LaBiO4 (C2/c) | MS2 (remark: doubtful: it includes the strain energy of another functional's geometry) | ΔE_f: -2.15 eV/atom
AuNaRb₃ICl₂ (Pm) | GGA-PBEsol | ΔE_f: -1.34 eV/atom
V₂BaAs₂O₁₁ (R3̄m) | MS0 | ΔE_f: -2.07 eV/atom
ordered Cs₀.₅Rb₀.₅CaAs (P4mm) | PET-OMat-S (machine-learned potential) | ΔE_f: -0.85 eV/atom
ZnLiRbO₂ (P3m1) | r2SCAN meta-GGA | ΔE_f: -1.65 eV/atom
GeSi₁₃ (R3m) | rVV10 (remark: doubtful: it includes the strain energy of another functional's geometry) | ΔE_f: 0.01 eV/atom
In₂CuAgNi₂ (P3m1) | SevenNet-l3i5 (machine-learned potential) | ΔE_f: 0.00 eV/atom
CaZn3Al4 (P4/mmm) | DFT-LDA | ΔE_f: -0.20 eV/atom